Compound  Symmetry  experimental value  Method  N(E) within ~0.2 eV of EF [states/eV per atom]  Mean Fermi speed [10⁵ m/s]  Near-EF spin polarization [%]  Maximum local spin moment [μ_B]
L12 Ni3Fe  Pm-3m  ordered moment = 2.97 μB (Cu3Au type (L1_2), for Fe, 298 K, neutron diffraction and magnetization)  DFT (LDA)  0.717  3.083  -57.49  3.010